Calculated properties

We ran LDA on ilmenite CdTiO3 (space group R-3, no. 148) (remark: doubtful: it includes the strain energy of another functional's geometry) and found that its relative energy vs. the Pna21 polymorph is -22.92 meV/atom.